Simulation summary

Calculations on the gas-phase dissociative ionization e⁻ + ZrEtCl3 → ZrEtCl2⁺ + Cl + 2 e⁻ with ωB97M-V//ωB97X-D3(BJ) (remark: not checked against measurements) yield a thermochemical onset at 0 K of 11.85 eV. Calculations on gaseous SnH3(OH) (name: trihydrido(hydroxo)tin) with CCSD(T)//ωB97X-D3(BJ) (remark: not checked against measurements) yield a vertical IP of 10.88 eV and an adiabatic ionization energy of 10.36 eV. Calculations on the reaction TiCpCl3* + H* → TiCpCl2* + HCl* on Si-terminated C54-TiSi2(111) with r2SCAN+rVV10//rev-vdW-DF2 (remark: the same calculation in rev-vdW-DF2 missed its lab check; only an estimate, as no saddle converged) yield an E$_{a}$ relative to separately adsorbed reactants of 0.99 eV. Calculations on the fragmentation of gaseous ZrFCl⁺ to ZrF⁺ and a neutral Cl atom with ωB97M-V//ωB97X-D3(BJ) (remark: not checked against measurements) yield a dissociation energy at 0 K of 4.73 eV. Calculations on an H atom (neighbours Ga at 1.65 Å (which has 3 O), In at 1.96 Å (3 O); nearest O at 2.78 and 2.80 Å) at an O vacancy holding one H (charge -1; as H on metal; the missing O was bonded to 2 In and 1 Ga; nearest metals Ga at 1.9 Å, In at 2.0 Å, In at 3.1 Å, Zn at 3.1 Å and In at 3.8 Å) in low-density non-crystalline InGaZnO$_{4}$ (mass density 4.75 g/cm³) with LAK on r2SCAN geometries (remark: such values missed their lab check, which had only other elements; a learned potential made the glass; it may ionize in a larger cell; metals trap two of the electrons, and in HSE06 such forms are almost never as stable as charge +1) yield a ²H quadrupole coupling constant C_Q of 0.058 MHz and a η$_{Q}$ of 0.56. Calculations on the gas-phase reaction Rh(allyl)(C2H4)2 + H2 → RhH(C2H4)2 + propene with ωB97M-V//PBE0-D3(BJ) in PySCF (remark: not checked against measurements) yield a reaction enthalpy at 298 K of 63.0 kJ/mol. With transition-state theory on ωB97M-V//r2SCAN+rVV10, we obtain for the reaction O-[C4H12NSi]* + Mo(NtBu)2(NMe2)2 → O-Mo(NtBu)2(NMe2)* + [C4H12NSi]NMe2 (Mo(NtBu)2(NMe2)2 = bis(tert-butylimido)bis(dimethylamido)molybdenum) at a full inhibitor layer of bis(dimethylamino)dimethylsilane (bound by SiMe2(NMe2)2 + H* → SiC4H12N* + C2H7N; 2.1 per nm²), less one molecule per cell, on amorphous SiO$_{2}$ surface with an OH density of 4.1 nm⁻² (1.45 nm² cell, gas at 10 Pa) (remark: not checked against measurements; one patch of a glass that a learned potential made; the reference layer relaxed to a lower form; the slab has a lower form; with estimated vibrations) a common logarithm of the forward reaction rate coefficient (per second, from the adsorbed state) at 250 °C of -6.5. With HISS, we obtain for an interstitial O$_{2}$ molecule in 2:3:1 amorphous In-Ga-Zn oxide (ratio In:Ga:Zn) (at a site beside a void where it rests at charge 0 as a triplet O2 molecule, with O bonded to no metal, and O bonded to no metal) (remark: a learned potential made the glass; not checked against measurements, and a related check on crystals missed; one site in one model) a transition level ε(-1/0) measured down from the CBM of 1.33 eV. Calculations on an Ag substitutional on Al in CsCl-type ruthenium monoaluminide with DFT (PBEsol) (remark: not checked against measurements) yield a formation energy change ΔE$_{form}$ for a -1.5% hydrostatic change in cell volume of 83 meV, a formation energy change ΔE$_{form}$ for a +1.5% hydrostatic change in cell volume of -79 meV, a change in defect formation energy at -2% biaxial strain in the (001) plane of 102 meV, a change in defect formation energy at +2% biaxial strain in the (001) plane of -123 meV, a change in defect formation energy at -1% strain under uniaxial stress along [100] of 18 meV and a change in defect formation energy at +1% strain under uniaxial stress along [100] of -21 meV. With HSE06 (partly with r2SCAN force constants) + T-matrix and Boltzmann transport, we obtain for the B interstitial in zinc-blende gallium monoarsenide (#216) (charge +1, no free-carrier scattering, 1e20 defects/cm³, 300 K, relaxation-time approximation) (remark: the same calculation in r2SCAN missed its lab check on dopants that give free carriers; the defect's scattering is probably a little low; from a small supercell, whose images affect the defect strongly) a frequency below which phonons contribute 50% of κ$_{L}$ of 1.3 THz and a phonon mean free path Λ corresponding to a normalized cumulative thermal conductivity of 50% of 330 nm. With transition-state theory on optB88-vdW//r2SCAN+rVV10, we obtain for Mo(CO)6 adsorbed on a full inhibitor layer of isopropanol (bound by iPrOH → C3H7O* + ½ H2; 3.9 per nm²) on clean Mo(110) (1.54 nm² cell) (remark: not checked against measurements; with estimated vibrations) a log10 of the first-order rate constant for molecular desorption in s⁻¹ at 150 °C of 11.7 and a log10 of the first-order rate constant for molecular desorption in s⁻¹ at 250 °C of 12.6. With rev-vdW-DF2, we obtain for subsurface interstitial N under the Ir(111) surface (the most weakly bound atom of an adsorbed layer of 10.3 N atoms/nm² (6 per cell), with the others left on the surface, most stable site up to 2.15 Å deep) a vibrational wavenumber of N in the frozen host (lowest of its three modes) of 635 1/cm, a N local vibrational mode (LVM) frequency, middle of three, host frozen of 646 1/cm and a N vibrational frequency (highest of three modes, frozen lattice) of 714 1/cm. Calculations on Al(acac) adsorbed on Al/Ir-terminated IrAl(110) (acac: acetylacetonate) with rev-vdW-DF2 yield a Bader net charge Q$_{ads}$ of 1.26 e, a change in work function due to adsorption of one adsorbate per 1.02 nm² of -1.60 eV and a highest harmonic wavenumber of the adsorbate of 3121 1/cm. With HSE06 hybrid DFT, we obtain for the complex formed by a Sc substitutional on Hf and the H interstitial in monoclinic hafnium(IV) oxide (#14) (net spin 1 μB at charge -1 and 0 μB at charge -2) (remark: one charge is never the lowest (negative U); the pair isn't bound at some charges; one vibration describes it poorly; the host also self-traps holes; such barriers missed their lab check, and real ones can be far lower) a classical thermal barrier for hole capture from the 1D configuration-coordinate model, starting charge state -2 of 0.74 eV. Calculations on SiCl$_{3}$OC(CH$_{3}$)(CHC(CH$_{3}$)(O))(ads) → SiCl$_{2}$OC(CH$_{3}$)(CHC(CH$_{3}$)(O))(ads) + Cl(ads) on CoSi(100) (Co/Si-terminated) with rev-vdW-DF2 (remark: this method missed its lab check) yield a transition-state energy referenced to the vapour-phase reactant of -1.50 eV. With ωB97M-V//ωB97X-D3(BJ), we obtain for the gas-phase dissociation AlH2(NMe3)⁺ → AlH(NMe3)⁺ + H (remark: not checked against measurements) a dissociation energy at 0 K of 3.59 eV. With r2SCAN meta-GGA, we obtain for an O atom (of a hydroxyl; neighbours In at 2.17 Å (which has 6 O), Ga at 2.17 Å (6 O), In at 2.34 Å (5 O); H at 0.979 Å; 0.98 Å from the defect) at an O vacancy holding two H (charge +2; as one H on metal and a hydroxyl; the missing O was bonded to 3 In; nearest metals In at 1.8 Å, In at 2.2 Å, In at 2.3 Å, In at 3.7 Å and In at 3.7 Å) in amorphous ternary oxide containing indium and gallium in a mole ratio of 3 to 1 (remark: not checked against measurements; a learned potential made the glass; without the cell's charged background, about 0.2 eV higher per unit of positive charge; with the core hole its sign may differ) an initial-state ΔBE(O 1s) vs. the O mean in the defect-free film of 0.91 eV and an O 1s BE shift (initial state only, same atom, defective minus pristine) of 1.59 eV. Calculations on the gas-phase dissociative ionization e⁻ + CrO2H(OiPr) → Cr(O)H(OiPr)⁺ + O + 2 e⁻ with B2GP-PLYP-D3(BJ)//ωB97X-D3(BJ) (remark: not checked against measurements; the double hybrid and the other functionals disagree; spin-contaminated) yield a thermochemical onset at 0 K of 15.45 eV. Calculations on the gas-phase dissociation GaMe(NH2) → GaMe + NH2 with B2GP-PLYP-D3(BJ)//ωB97X-D3(BJ) (remark: not checked against measurements) yield a 0 K bond dissociation energy of 2.13 eV. Calculations on V_O near the a-Al$_{2}$O$_{3}$/β-Ga$_{2}$O$_{3}$($\bar{2}$01) interface (1.1 Å into the β-Ga2O3 from interface 1, total charge +2, reaction: H in the O vacancy + H on a nearby anion → the vacancy + H2) with r2SCAN meta-GGA (remark: one path at one site in one model; not checked against measurements) yield a reverse barrier of 0.22 eV. With r2SCAN+rVV10, we obtain for anatase TiO2 ((100) film at -1% biaxial strain, space group Imma) (remark: not checked against measurements) an O contribution to the valence band maximum of 0.97 and a normalised weight w_Ti at the conduction band edge of 0.98. Calculations on the gas-phase reaction GeMe3(SMe) → GeMe3 + SMe with PBE0-D3(BJ) (remark: not checked against measurements) yield a bond-breaking enthalpy at 298 K of 321.7 kJ/mol and a ΔrS(298 K, 1 bar) of 163 J/(mol K). With r2SCAN meta-GGA, we obtain for Ru on the Cu site at the (101)[010] symmetric tilt grain boundary in θ-CuAl$_{2}$ (substituting for Cu 2.0 Å from the boundary plane, one solute atom per 0.92 nm²) (remark: not checked against measurements; a lower structure of the clean boundary exists) an E$_{seg}$ relative to a substitutional site in bulk CuAl$_{2}$ (negative if bound) of -0.27 eV. With r2SCAN+rVV10 + transition-state theory with a kT/h prefactor, we obtain for a Si dangling bond (backed by two Si and one O) near the interface of La-doped HfO2/SiO2 on Si(001) (0.5 Å into the Si from interface 1, the upper (001) face of Si against SiO2, total charge 0, reaction: Si• + H2 → Si-H + H) (remark: one path at one site in one model; the released atom ends up bonded, not free; may include a change elsewhere in the stack; the same calculation in HSE06 missed its lab check) a decadic logarithm of the forward rate constant in 1/s, corrected for zero-point energy, at 125 °C of 2.6 and a decadic logarithm of the forward rate constant in 1/s, corrected for zero-point energy, at 400 °C of 7.0. With RPBE//rev-vdW-DF2, we obtain for the dissociation of adsorbed CHCHCHCHC into adsorbed CCHCHCHC and H on Ru(0001) (remark: not checked against measurements) a surface reaction energy ΔE, each adsorbate in its own cell of -0.42 eV. Calculations on O interstitial in amorphous In-Ga-O (In:Ga = 1:5) (at a site where it rests at charge 0 as a peroxide ion, with O bonded to Ga at 1.96 Å, Ga at 1.98 Å, and O bonded to In at 2.06 Å, In at 2.26 Å) with r2SCAN meta-GGA (remark: a learned potential made the glass; not checked against measurements, and a related check on crystals missed; a single hole may be bound too weakly; one site in one model) yield an effective U parameter (correlation energy) of -0.37 eV. Calculations on an O atom (bonded to 4 Zr at 2.18 to 2.44 Å; 2.1 Å into the amorphous ZrO2 from the interface) in a stack of a-ZrO$_{2}$/a-Al$_{2}$O$_{3}$ stack with PBEsol ΔSCF on HSE06 geometries (remark: atoms' shifts narrowly missed their lab check; one small model of the interface) yield an O 1s core-electron binding energy shift (ΔCEBE), with the a-ZrO$_{2}$ interior average set to zero of 0.10 eV, an initial-state O 1s CLS (vs. a-ZrO$_{2}$ interior average) of 0.20 eV and a total minus initial-state O 1s core-level shift (both relative to the mean line inside the amorphous ZrO$_{2}$) of -0.10 eV. With harmonic transition-state theory on RPBE//rev-vdW-DF2, we obtain for the reaction Al(CH3CH(CH2)CH3)(iPr-amd)* → Al(CH3CH(CH2)CH3)* + iPr-amd* on Al/Co-terminated CoAl(110) (iPr-amd: N,N'-diisopropylacetamidinate) a log10 of the forward rate constant in s⁻¹ at 200 °C of 4.6, a log10 of the forward rate constant in s⁻¹ at 300 °C of 6.0, a log10 of the forward rate constant in s⁻¹ at 400 °C of 7.0 and a log10 of the backward rate constant in site⁻¹ s⁻¹ at 300 °C and unit coverages of 9.0. Calculations on Mn adatom on a free-standing 1T-SnS$_{2}$ monolayer containing a single top-layer S vacancy with r2SCAN+rVV10 (remark: this method missed its lab check) yield an E$_{TS}$ − E$_{free}$ atom for penetration through the sheet of -2.34 eV, a transition-state energy for passing through the sheet, relative to bulk Mn of 1.11 eV and an energy of the penetration transition state referenced to the adatom on the pristine sheet of 0.94 eV. With ωB97M-V//ωB97X-D3(BJ), we obtain for gaseous Ru(allyl)I(CO)2⁺ (cation of: (allyl)dicarbonyliodoruthenium) a ground-state 2S + 1 value of 2. With ωB97M-V//ωB97X-D3(BJ), we obtain for the gas-phase reaction MoO(OH)⁻ → Mo(OH)⁻ + O (remark: not checked against measurements) a dissociation energy at 0 K of 6.83 eV. With ωB97X-D3(BJ), we obtain for the transition state of the gas-phase reaction MoF6 + cyclo[NHSiH2NHSiH2] → Mo(NHSiH2NHSiH2F)F5 (singlet path; second reactant: a molecular model of a silazane ring of two Si; surface modeled: silicon nitride) a r_Mo–F (breaking bond) of 2.04 Å, a breaking-bond Mo-F MBO of 0.58, a r_Si–N (breaking bond) of 1.89 Å, a breaking-bond Si-N MBO of 0.73, a forming Mo–N bond length of 2.13 Å and a Mo–N Mayer bond order (forming bond) of 0.73.